When aqueous [Ta(C6H10NO4)(OH)2(H2O)] (distorted pentagonal bipyramidal, singlet, ligand bound by 2 alcohol O, 1 amine N and 1 carboxyl O; ligand, in any protonation state: bicinate) is calculated with ωB97M-V/SMD//B3LYP-D4 with no outer waters, the highest occupied molecular orbital (HOMO) energy is -10.057 eV, the E$_{LUMO}$ (possibly a diffuse state) is 0.761 eV, the implicit-solvent free energy of solvation is -125.3 kJ/mol and the electric dipole moment (μ) is 6.14 D.
When [Cu(H$_2$PO$_4$)$_3$(H$_2$O)$_2$]⁻(aq) (square pyramidal, doublet, ligand bound by 3 phosphoryl O, protonated at phosphoryl O ×6; ligand, in any protonation state: phosphate) is calculated with ωB97M-V/SMD//B3LYP-D4 with no outer waters, the highest occupied molecular orbital (HOMO) energy is -10.373 eV, the E$_{LUMO}$ (possibly a diffuse state) is -0.647 eV, the implicit-solvent free energy of solvation is -330.6 kJ/mol and the electric dipole moment with respect to the center of mass is 14.10 D.
When [Y(C$_4$H$_3$O$_6$)(H$_2$O)$_6$] (solvent: water) (capped square antiprismatic, singlet, ligand bound by 1 alcohol O and 2 carboxyl O, protonated at alcohol O; ligand, in any protonation state: L-tartrate) is calculated with ωB97M-V/SMD//B3LYP-D4 with no outer waters, the highest occupied molecular orbital (HOMO) energy is -8.964 eV, the E$_{LUMO}$ (possibly a diffuse state) is 0.498 eV, the implicit-solvent free energy of solvation is -395.2 kJ/mol and the electric dipole moment (μ) is 33.26 D.
When [Cu(NH$_2$OH)$_3$]+ in aqueous media (trigonal planar, singlet, ligand bound by 3 amine N, protonated at O on N ×3; ligand, in any protonation state: hydroxylamine) is calculated with ωB97M-V/SMD//B3LYP-D4 with no outer waters, the highest occupied molecular orbital (HOMO) energy is -8.826 eV, the E$_{LUMO}$ (possibly a diffuse state) is 0.749 eV, the implicit-solvent free energy of solvation is -282.3 kJ/mol and the electric dipole moment with respect to the center of mass is 3.23 D.